Simulation summary

At the r2SCAN+rVV10 level, ZrTiTe (P4/nmm) shows a mass density of 6.37 g/cm^3, a cohesive energy of 5.10 eV/atom and an electronic DOS g(EF) of 0.48 per eV per atom.

At the r²SCAN level, Ba2AcBiO6 (Fm-3m) shows a mass density of 7.41 g/cm^3, an energy relative to competing phases of 50 meV/atom and a cohesive energy of 5.20 eV/atom.

According to r²SCAN, YCuW2O8 (P-1) has a mass density of 6.97 g/cm^3 and a cohesive energy of 6.35 eV/atom.

At the HSE level, NaLi7F8 (Fm-3m) shows a mass density of 2.67 g/cm^3 and an energy relative to competing phases of 33 meV/atom.

At the r2SCAN+U level, NiFe3O5F (P2_1) shows a mass density of 5.27 g/cm^3 and an energy relative to competing phases of 30 meV/atom.

In experiments on Sb (R-3m), the density is 6.62 g/cm³ (trigonal, 293 K) and the cohesive energy is 2.7 eV per atom. At the GGA-PBE level, rhombohedral antimony (R-3m) shows a mass density of 6.34 g/cm^3, an energy relative to competing phases of -5 meV/atom, a cohesive energy of 2.70 eV/atom and an electronic DOS g(EF) of 0.09 per eV per atom.

At the GGA-PBE level, LiBa2IO6 (Fm-3m) shows a mass density of 5.91 g/cm^3 and a cohesive energy of 4.35 eV/atom.

At the r²SCAN level, La2Cu9Al8 (R-3m) shows a mass density of 6.02 g/cm^3, a cohesive energy of 4.13 eV/atom and an electronic DOS g(EF) of 0.38 per eV per atom.

In the lab, KIO3 (P1) shows a density of 3.89 g/cm³ (298 K). According to r²SCAN, potassium iodate (R3c) has a mass density of 4.00 g/cm^3, an energy relative to competing phases of -93 meV/atom and a cohesive energy of 3.12 eV/atom.

At the r2SCAN+U level, Li4CoFe3O8 (R-3m) shows a mass density of 4.49 g/cm^3 and an energy relative to competing phases of 37 meV/atom.

As measured, FeTiO3 (R3c) has a density of 4.9 g/cm³ (wangdaodeite (LiNbO3 type)). At the r2SCAN+rVV10 level, LiNbO3-type iron(II) titanate shows a mass density of 4.93 g/cm^3, an energy relative to competing phases of 40 meV/atom and a cohesive energy of 6.25 eV/atom.

According to r²SCAN, Na3Pt13B2 (P6/mmm) has a mass density of 14.60 g/cm^3, an energy relative to competing phases of 80 meV/atom, a cohesive energy of 5.24 eV/atom and an electronic DOS g(EF) of 0.49 per eV per atom.

At the r2SCAN+U level, LaMn2AsF4 (R3m) shows a mass density of 4.11 g/cm^3, an energy relative to competing phases of 306 meV/atom and an electronic DOS g(EF) of 0.14 per eV per atom.

At the GGA-PBE level, Ta3W3B2P4 (Amm2) (spin polarization neglected) shows a mass density of 12.47 g/cm^3, a cohesive energy of 6.94 eV/atom and an electronic DOS g(EF) of 0.40 per eV per atom.

Experimentally, NiB (CrB type, Cmcm) has a density of 7.13 g/cm³. According to r²SCAN, NiB (Pnma) has a mass density of 7.29 g/cm^3, an energy relative to competing phases of 10 meV/atom, a cohesive energy of 5.66 eV/atom and an electronic DOS g(EF) of 0.36 per eV per atom.

At the r²SCAN level, Y2Fe3Co (R-3m) shows a mass density of 6.81 g/cm^3, an energy relative to competing phases of 41 meV/atom, a cohesive energy of 4.54 eV/atom and an electronic DOS g(EF) of 0.29 per eV per atom.